1. Sr2NiRh2 (space group Cmce), double counting: fixed, bands: pbesol, kelvin: 600: PBEsol+DMFT at 600 K with a fixed double counting, paramagnetic energy gap from paramagnetic DMFT 0.0 eV, ratio of the DMFT effective mass to the band mass 1.54, electronic specific heat coefficient γ per formula unit from dynamical mean-field theory 25.3 mJ/(mol K²), maximum single-axis long-lived local moment of the paramagnetic phase from DMFT 0.27 μ_B, maximum root-mean-square z component of the instantaneous local moment in DMFT 1.08 μ_B
2. PbPdZr(11-20) slab (space group No. 194): DFT-r2SCAN electron work function 4.33 eV
3. As3PSi2Zn2 (space group No. 5): DFT-r2SCAN mass per unit volume 4.42 g/cm³, decomposition energy ΔEd (compound minus competing phases) 3 meV per atom, cohesive energy per atom 3.33 eV/atom
4. FeMn2O6Ta (space group No. 146): DFT-HSE06 largest atomic magnetic moment 4.17 μ_B, volume magnetization μ0M 0.52 T, ferromagnetic stabilization energy relative to the lowest competing magnetic order -108 meV per magnetic atom
5. As3Ge2Hg2P (space group No. 5): DFT-HSE06 calculated electronic band gap 0.00 eV
6. NiTi2 (space group No. 227), temperature: 300: Boltzmann equation in PET-OMat, on a structure that the potential relaxed and DFT didn't (remark: without scattering by electrons or spins; metallic, and in good metals electrons carry most of the heat; the lattice part leaves out scattering by electrons, so may be too high) directionally averaged lattice contribution to the thermal conductivity at room temperature (MLFF + BTE) 2.01 W/(m K), lattice thermal conductivity along the most conductive direction at room temperature from the Boltzmann transport equation with a machine-learned potential 2.01 W/(m K), smallest principal value of the MLIP-based BTE lattice thermal conductivity tensor at room temperature 2.01 W/(m K), ratio of largest to smallest principal lattice thermal conductivity at room temperature from the phonon Boltzmann equation with a machine-learnt potential 1.00, average isotopically pure lattice thermal conductivity at room temperature (BTE, machine-learning potential) 2.03 W/(m K), 300 K lattice thermal conductivity (LTC) along a from the Peierls–Boltzmann equation using a machine-learned potential 2.01 W/(m K)
7. Hf4NbSn3 (space group No. 162): DFT-r2SCAN total magnetic moment per atom 0.00 μB per atom
8. bcc F6Se: r2SCAN+rVV10 volume 15.1 A^3/atom
9. Zr6Os7Ga16 (space group Fm-3m): DFT-r2SCAN total magnetic moment per atom 0.00 μB per atom
10. LaN4PZn2 (space group No. 121): DFT-HSE06 calculated electronic band gap 3.27 eV
11. Ba4O10Sn3 (space group No. 64): an optimally tuned hybrid (PBE-based) tuned amount of Fock exchange in the short range 25.6 %, WF spread Ω for the orbital used to tune the hybrid 1.28 Å²
12. Ag2O6TeZr (space group No. 148): r2SCAN+rVV10 volume 12.2 A^3/atom
13. Ca2F6Mn (space group No. 164): r2SCAN+U total magnetic moment per atom 0.00 μB per atom
14. RuN (space group F-43m), (111) surface: DFT-r2SCAN surface energy γ 0.99 J m⁻²
15. Fe5GaGe2 (space group No. 139): PBEsol+DMFT at 600 K with a fixed double counting magnetic-ion PDOS normalized to the total DOS at the poorer DMFT gap edge (0 when the gap is absent or determined by a wide band) 0.00 %
16. SrGe3 (space group I4/mmm): DFT-r2SCAN volume 22.8 A^3/atom
17. In3Ru(111) slab (space group No. 136): DFT-r2SCAN (remark: may be polar) surface energy γ 1.09 J m⁻²
18. Fe2Co3 (space group I4/mmm): the RPA on formation and cohesion (on r2SCAN's orbitals) (remark: from ferromagnetic hcp Co) RPA-calculated E_form -0.09 eV/atom
19. Ag2Al3Ba (space group No. 191), compare: elements: DFT-PBEsol DFT energy gap at the PBEsol level 0.00 eV
20. MnTa2 (space group No. 139): DFT-r2SCAN total magnetic moment per atom 0.00 μB per atom
21. YFe5B2 (space group Immm): PBEsol+DMFT at 600 K with a fixed double counting magnetic-ion PDOS normalized to the total DOS at the poorer DMFT gap edge (0 when the gap is absent or determined by a wide band) 0.00 %, mean long-time local moment on iron in dynamical mean-field theory 1.32 μ_B
22. Cu2Ta(10-11) slab (space group No. 191): DFT-r2SCAN electron work function 4.42 eV
23. Zr3ZnN (space group Cmcm), (130) surface: DFT-r2SCAN electron work function 3.71 eV
24. double perovskite Ba2MoNiO6: r2SCAN+U calculated electronic band gap 2.76 eV
25. Bi2O7Ru2 (space group No. 227): DFT-r2SCAN K0 189 GPa
26. Al4C6Hf3 (space group No. 166): DFT-r2SCAN volume 11.9 A^3/atom
27. O24Ti15V (space group No. 1): r2SCANh largest atomic magnetic moment 1.99 μ_B, volume magnetization μ0M 0.03 T
28. Fe5Ni2 (space group No. 139), double counting: fixed, bands: pbesol, kelvin: 600: PBEsol+DMFT at 600 K with a fixed double counting, paramagnetic energy gap from paramagnetic DMFT 0.0 eV, maximum single-axis long-lived local moment of the paramagnetic phase from DMFT 1.96 μ_B, maximum root-mean-square z component of the instantaneous local moment in DMFT 2.47 μ_B
29. Ca2PbSnTe4 (space group No. 119): DFT-HSE06 calculated electronic band gap 1.30 eV
30. B3NiTa3 (space group No. 63): DFT-r2SCAN volume 11.1 A^3/atom
31. S (space group No. 148): derived from diffusion Monte Carlo on cohesion (with LDA's fixed nodes) and from the RPA on formation and cohesion (on r2SCAN's orbitals) RPA underbinding in the cohesive energy 0.10 eV/atom
32. chalcopyrite AgInS2(312) slab: r2SCAN+rVV10 surface energy γ 0.67 J m⁻²